First-principles data

* Hf(CpH)(NH2) adsorbed on Hf/N-terminated HfN(100): rev-vdW-DF2 Hf-N bond length within the adsorbate 2.18 Å